Simulation summary

substitutional Cl at the O site in low-density amorphous InGaZnO4 (ρ = 5.53 g/cm³), Fermi level at the conduction band minimum, against ½Cl2 and ½O2
functional: DD-PBE0
remark: a learned potential made the glass; not checked against measurements; some of its traps are shallow in r2SCAN, and may ionise in a larger cell
standard deviation over sites of the formation energy (charge -1): 0.64 eV

one F atom replacing one O atom in amorphous Ga-Zn oxide (Ga:Zn atomic ratio 1:5), Fermi level at the conduction band minimum, against ½F2 and ½O2
functional: r2SCAN
remark: a learned potential made the glass; not checked against measurements; some of its traps are shallow in r2SCAN, and may ionise in a larger cell
standard deviation over sites of the formation energy (charge -1): 0.37 eV

a-In-Ga-Zn-O (In:Ga:Zn = 5:1:6) containing an H_i defect, Fermi level at the conduction band minimum, against ½H2
functional: HISS
remark: a learned potential made the glass; not checked against measurements
standard deviation over sites of the formation energy (charge +1): 0.23 eV
standard deviation over sites of the formation energy (charge -1, counting only the hydride at -1): 0.32 eV

single F-for-O substitution in an amorphous oxide with cation composition In:Ga:Zn = 2:1:3, Fermi level at the conduction band minimum, against ½F2 and ½O2
functional: HSE06 (relaxed in HSE06)
remark: a learned potential made the glass; not checked against measurements
standard deviation over sites of the formation energy (charge +1): 0.48 eV

single N-for-O substitution in an amorphous oxide with cation composition In:Ga:Zn = 5:1:3, Fermi level at the conduction band minimum, against ½N2 and ½O2
functional: HSE06
remark: a learned potential made the glass; not checked against measurements, and a related check on crystals missed
standard deviation over sites of the formation energy (charge +1): 0.37 eV
standard deviation over sites of the formation energy (charge -1): 0.41 eV

a-In-Ga-Zn-O (In:Ga:Zn = 2:1:2) containing an F_i defect, Fermi level at the conduction band minimum, against ½F2
functional: r2SCAN
remark: a learned potential made the glass; not checked against measurements
standard deviation over sites of the formation energy (charge -1): 0.20 eV

one F atom replacing one O atom in amorphous In-Ga oxide (In:Ga atomic ratio 1:2), Fermi level at the conduction band minimum, against ½F2 and ½O2
functional: HISS
remark: a learned potential made the glass; not checked against measurements; some sites trap no further electrons
standard deviation over sites of the formation energy (charge +1): 0.40 eV

interstitial hydrogen in amorphous gallium zinc oxide (Ga:Zn = 1:1), Fermi level at the conduction band minimum, against ½H2
functional: HISS
remark: a learned potential made the glass; not checked against measurements
standard deviation over sites of the formation energy (charge +1): 0.25 eV
standard deviation over sites of the formation energy (charge -1, counting only the hydride at -1): 0.37 eV

H_i in a-In2O3, Fermi level at the conduction band minimum, against ½H2
functional: r2SCAN
remark: a learned potential made the glass; not checked against measurements; some of its traps are shallow in r2SCAN, and may ionise in a larger cell
standard deviation over sites of the formation energy (charge -1): 0.48 eV

O vacancy holding one H in amorphous In-Ga oxide (In:Ga = 1:1), Fermi level at the conduction band minimum, against ½O2 and ½H2
functional: r2SCAN
remark: a learned potential made the glass; not checked against measurements
standard deviation over sites of the formation energy (charge +1): 0.37 eV

O-vacancy defect in an a-In-Zn-O film composition of In:Zn = 1:2 (atomic), Fermi level at the conduction band minimum, against ½O2
functional: HISS
remark: a learned potential made the glass; not checked against measurements
standard deviation over sites of the formation energy (charge +2): 0.72 eV

a-In-Ga-Zn-O (In:Ga:Zn = 2:3:1) containing an Cl_i defect, Fermi level at the conduction band minimum, against ½Cl2
functional: HSE06
remark: a learned potential made the glass; not checked against measurements
standard deviation over sites of the formation energy (charge -1): 0.47 eV

O-vacancy defect in an a-In-Ga-O film composition of In:Ga = 3:1 (atomic), Fermi level at the conduction band minimum, against ½O2
functional: HSE06
remark: a learned potential made the glass; not checked against measurements
standard deviation over sites of the formation energy (charge +2): 0.58 eV

one Cl atom replacing one O atom in amorphous In-Zn oxide (In:Zn atomic ratio 1:3), Fermi level at the conduction band minimum, against ½Cl2 and ½O2
functional: HSE06 (relaxed in HSE06)
remark: a learned potential made the glass; not checked against measurements; some sites trap no further electrons
standard deviation over sites of the formation energy (charge +1): 0.48 eV

H_O (one H on an O site) in amorphous In-Ga-Zn oxide with In:Ga:Zn = 4:2:3, Fermi level at the conduction band minimum, against ½O2 and ½H2
functional: HSE06
remark: a learned potential made the glass; not checked against measurements; some of its traps are shallow in r2SCAN, and may ionise in a larger cell
standard deviation over sites of the formation energy (charge -1): 0.47 eV

interstitial F in amorphous Ga2O3, Fermi level at the conduction band minimum, against ½F2
functional: HISS
remark: a learned potential made the glass; not checked against measurements
standard deviation over sites of the formation energy (charge -1): 0.27 eV

F on O's site in amorphous In-Ga-Zn oxide (In:Ga:Zn = 1:2:1), Fermi level at the conduction band minimum, against ½F2 and ½O2
functional: DD-PBE0
remark: a learned potential made the glass; not checked against measurements; some of its traps are shallow in r2SCAN, and may ionise in a larger cell
standard deviation over sites of the formation energy (charge -1): 0.35 eV

single F-for-O substitution in an amorphous oxide with cation composition In:Ga:Zn = 4:1:1, Fermi level at the conduction band minimum, against ½F2 and ½O2
functional: r2SCAN
remark: a learned potential made the glass; not checked against measurements; the sites that gave a value needn't be typical; some sites trap no further electrons; some of its traps are shallow in r2SCAN, and may ionise in a larger cell
standard deviation over sites of the formation energy (charge -1): 0.73 eV

H_O (one H on an O site) in amorphous In-Ga-Zn oxide with In:Ga:Zn = 1:4:1, Fermi level at the conduction band minimum, against ½O2 and ½H2
functional: r2SCAN
remark: a learned potential made the glass; not checked against measurements; some of its traps are shallow in r2SCAN, and may ionise in a larger cell
standard deviation over sites of the formation energy (charge -1): 0.41 eV

a-In-Ga-Zn-O (In:Ga:Zn = 2:2:1) containing an F_i defect, Fermi level at the conduction band minimum, against ½F2
functional: DD-PBE0
remark: a learned potential made the glass; not checked against measurements
standard deviation over sites of the formation energy (charge -1): 0.35 eV

single F-for-O substitution in an amorphous oxide with cation composition In:Ga:Zn = 10:1:1, Fermi level at the conduction band minimum, against ½F2 and ½O2
functional: r2SCAN
remark: a learned potential made the glass; not checked against measurements; some sites trap no further electrons
standard deviation over sites of the formation energy (charge +1): 0.25 eV

O vacancy with two H inside, in amorphous InGaZnO (cation ratio In:Ga:Zn = 2:1:1), Fermi level at the conduction band minimum, against ½O2 and ½H2
functional: r2SCAN
remark: a learned potential made the glass; not checked against measurements
standard deviation over sites of the formation energy (charge +2): 0.57 eV
standard deviation over sites of the formation energy (charge 0): 0.38 eV

F on O's site in amorphous In-Ga oxide (In:Ga = 2:1), Fermi level at the conduction band minimum, against ½F2 and ½O2
functional: HSE06
remark: a learned potential made the glass; not checked against measurements
standard deviation over sites of the formation energy (charge +1): 0.38 eV

oxygen vacancy in amorphous indium–gallium–zinc oxide (In:Ga:Zn atomic ratio 1:1:2), Fermi level at the conduction band minimum, against ½O2
functional: HISS
remark: a learned potential made the glass; not checked against measurements
standard deviation over sites of the formation energy (charge +2): 0.61 eV

an O vacancy holding one H in amorphous In-Sn-Zn oxide (In:Sn:Zn = 3:1:2), Fermi level at the conduction band minimum, against ½O2 and ½H2
functional: r2SCAN
remark: a learned potential made the glass; not checked against measurements
standard deviation over sites of the formation energy (charge +1): 0.31 eV

two H trapped at one O vacancy in amorphous Ga–Zn–O with an Ga:Zn cation ratio of 5:1, Fermi level at the conduction band minimum, against ½O2 and ½H2
functional: HISS
remark: a learned potential made the glass; not checked against measurements
standard deviation over sites of the formation energy (charge +2): 0.68 eV
standard deviation over sites of the formation energy (charge 0): 0.71 eV

one N atom replacing one O atom in amorphous In-Zn oxide (In:Zn atomic ratio 2:1), Fermi level at the conduction band minimum, against ½N2 and ½O2
functional: HISS
remark: a learned potential made the glass; not checked against measurements, and a related check on crystals missed
standard deviation over sites of the formation energy (charge +1): 0.54 eV
standard deviation over sites of the formation energy (charge -1): 0.39 eV

a-In-Ga-Zn-O (In:Ga:Zn = 1:3:6) containing an O_i defect, Fermi level at the conduction band minimum, against ½O2
functional: r2SCAN
remark: a learned potential made the glass; not checked against measurements, and a related check on crystals missed
standard deviation over sites of the formation energy (charge 0): 0.22 eV
standard deviation over sites of the formation energy (charge -2): 0.31 eV

interstitial oxygen in amorphous indium zinc oxide (In:Zn = 1:5), Fermi level at the conduction band minimum, against ½O2
functional: r2SCAN
remark: a learned potential made the glass; not checked against measurements, and a related check on crystals missed
standard deviation over sites of the formation energy (charge 0): 0.21 eV
standard deviation over sites of the formation energy (charge -2): 0.44 eV

O-vacancy defect in an a-In-Zn-O film composition of In:Zn = 1:1 (atomic), Fermi level at the conduction band minimum, against ½O2
functional: HSE06
remark: a learned potential made the glass; not checked against measurements; some of its traps are shallow in r2SCAN, and may ionise in a larger cell
standard deviation over sites of the formation energy (charge 0): 0.36 eV